Within PET-OMAD-S (machine-learned potential), monoclinic AlN4Sc2Y (#6) is found to have a modulus of rigidity (Hill average) of 51.02 GPa, a Young's modulus (Voigt–Reuss–Hill average) of 137.1 GPa, a Poisson's ratio νH in the Hill approximation of 0.343, an isotropic aggregate VP of 7.245 km/s, a transverse sound velocity vt of the polycrystalline aggregate of 3.542 km/s and an elastic Debye temperature θD of 499.1 K.